We ran PBE on Pt3NiSi4 [Pmc21] ((001)-plane biaxial strain: +1.5%) (remark: doubtful) and found that its strain energy is 5.089 meV/atom.

We ran SevenNet-l3i5 (machine-learned potential) on rhombohedral CsGeCl3 [R3m] (-0.75% biaxial strain in the (0001) plane) and found that its strain energy is 0.204 meV/atom and its avg. in-plane stress (+ = tension) is -0.127 GPa.

We ran PBEsol on PbSiGe2 [P-4m2] (+1% uniaxial strain parallel to [110]) and found that its strain energy is 0.502 meV/atom and its uniaxial stress σ (positive in tension) is 0.609 GPa.

We ran PET-OMAD-S (machine-learned potential) on zinc-blende BP ((111) plane strained biaxially by -4.5%, remaining dimensions unchanged) and found that its strain energy is 68.09 meV/atom and its avg. in-plane stress (+ = tension) is -23.10 GPa.

We ran PET-OMat-S (machine-learned potential) on Fe4CoPt5 [P4/mmm] (-2.25% uniaxial strain along [100], other dimensions held) and found that its strain energy is 12.31 meV/atom and its uniaxial stress σ (positive in tension) is -14.19 GPa.

When rock-salt SnSe [Fm-3m] (+1.6% biaxial strain in the (001) plane) is calculated with PBEsol, the strain energy is 5.700 meV/atom and the avg. in-plane stress (+ = tension) is 2.266 GPa.

We ran PBEsol on Pb2MgSe2Te [P-3m1] (+1.6% uniaxial strain parallel to [0001]) and found that its strain energy is 1.142 meV/atom and its uniaxial stress σ (positive in tension) is 0.858 GPa.

We ran MACE-MPA-0 (machine-learned potential) on a two-dimensional crystal of GaAlTe2 (in-plane ε_xx = ε_yy = -1.6%) and found that its strain energy is 4.194 meV/atom and its average in-plane stress (tensile positive) is -1.161 N/m.